Computed values

[DFT (PBEsol)] Al₂PdV (P4/mmm): elastic stiffness coefficient c13 = 141.0 GPa, elastic stiffness coefficient c33 = 184.5 GPa, elastic stiffness coefficient c44 = 105.7 GPa, polarization-averaged intraband plasma energy = 4.121 eV, basal-plane Drude plasma energy ħω_p = 4.029 eV, c-axis Drude plasma frequency = 4.298 eV
[DFT (PBEsol)] In₂Mn (P4/mmm): total magnetic moment per atom = 0.71 μB per atom
[DFT (PBEsol)] ordered In₀.₂₅Ga₀.₅Al₀.₂₅ (Pmmm): lowest zone-centre optic mode frequency (negative when imaginary) = 12.15 cm-1
[r2SCAN+rVV10] InCo₂Y₂ (Immm), with the lattice vectors of Y₂Ir₂In: DOS near EF (about ±0.2 eV) = 0.675 states/eV per atom, spin polarization P close to the Fermi level = -40.80 %, maximum local spin moment = 1.670 μB
[DFT (r2SCAN)] TaAsO₅ (P4/nmm), -3.6% uniaxial deformation along [110]: unit-cell edge length a = 6.647 Å, c-axis length = 4.005 Å, density ρ = 6.312 g/cm³, mean distance to the closest neighbouring atom = 1.712 Å, average transverse strain = 1.304 %
[mBEEF] ordered CaSe₀.₂₅Te₀.₇₅ (Cmmm): formation enthalpy = -1.91 eV atom⁻¹
[SevenNet-l3i5 (machine-learned potential)] ordered Zr₀.₅Ti₀.₅NbN₂ (Pmmm): VRH shear modulus G = 93.35 GPa, VRH Young's modulus = 251.7 GPa, Poisson's ratio νH in the Hill approximation = 0.348, aggregate compressional wave velocity VP = 7.441 km/s, isotropic aggregate VS = 3.592 km/s, θD from elastic constants = 541.7 K
[HISS] NiSrP (P-6m2), with the lattice vectors of SrPtP: calculated band gap = 0.00 eV
[GFN1-xTB (tight binding)] B₅N₂P₂As (I-4m2): elastic stiffness coefficient c13 = 124.1 GPa, elastic stiffness coefficient c33 = 395.8 GPa, elastic stiffness coefficient c44 = 183.0 GPa, Poisson's ratio νH in the Hill approximation = 0.192, HV (empirical estimate) = 24.68 GPa, aggregate compressional wave velocity VP = 10.72 km/s
[DFT (PBEsol)] NbHf₂C₃ (P-3m1): lowest zone-centre optic mode frequency (negative when imaginary) = 121.7 cm-1
[PET-OMAD-S (machine-learned potential)] Mg2SnS3O (Cm), +1.8% shear strain between [001] and [010] (remark: without LO-TO splitting): highest phonon wavenumber at q = 0 (without LO–TO splitting) = 553 cm-1
[hybrid DFT (HSE06)] AgNaC₂ (P4/mmm): unit-cell edge length a = 3.786 Å, c-axis length = 5.328 Å, density ρ = 3.367 g/cm³, mean distance to the closest neighbouring atom = 1.817 Å
[hybrid DFT (HSE06)] Cd₅Mg (P-62m): volume per atom = 21.9 Å3/atom
[DFT (r2SCAN)] Si₆CSn₅ (C2): average distance from Sn to its 4 nearest neighbors = 2.603 Å
[DFT (r2SCAN)] ordered Cd₀.₂₅Hg₀.₅Zn₀.₂₅Te₀.₂₅S₀.₇₅ (Amm2): lowest zone-centre optic mode frequency (negative when imaginary) = 21.28 cm-1
[DFT (PBEsol)] Ga₄PBiSb₂ (Pmm2): θD from elastic constants = 254.4 K